Calculated properties

Task: estimate the RPBE ΔSCF on r2SCAN+rVV10 geometries result for a C atom (bonded to 2 H, N and C; C-N 1.45 Å, C-C 1.53 Å) of intact adsorbed Hf(NEtMe)4 on bare (0001)-oriented ruthenium surface (coverage 0.63 per nm²) (remark: not checked against measurements; the hole is probably overscreened in this small cell; a charge-transfer final state, so the main line may lie higher).
Answer: core-level C 1s binding-energy shift (relative to C bonded to 2 H, N and C in gaseous Hf(NEtMe)4, after adding the adsorbate-free surface's work function) 0.21 eV